Calculations on potassium hexachloromanganate(IV) [Fm$\bar{3}$m] with r2SCAN+U+rVV10 yield a shear modulus G of 12 GPa and an elastic modulus of 30 GPa. With r²SCAN, we obtain for TaVNi2B6 [Amm2] a shear modulus G of 169 GPa and an elastic modulus of 418 GPa. Calculations on LiEuSb [P$\bar{6}$m2] with r2SCAN+rVV10 yield a shear modulus G of 28.4 GPa and an elastic modulus of 68 GPa. Calculations on YCrB$_4$ [Cmmm] (no spin) with r²SCAN yield a shear modulus G of 212 GPa and an elastic modulus of 481 GPa. With r2SCAN+rVV10, we obtain for TlAuI$_2$ [I4/mcm] a shear modulus G of 7 GPa and an elastic modulus of 18 GPa. With r²SCAN, we obtain for La$_2$MgAg [Fm$\bar{3}$m] a shear modulus G of 13 GPa and an elastic modulus of 36 GPa. Calculations on VW2CP [Cmcm] with r²SCAN yield a shear modulus G of 90 GPa and an elastic modulus of 241 GPa. With r²SCAN, we obtain for LaCu$_4$Zn [P$\bar{6}$m2] a shear modulus G of 34.4 GPa and an elastic modulus of 92.7 GPa.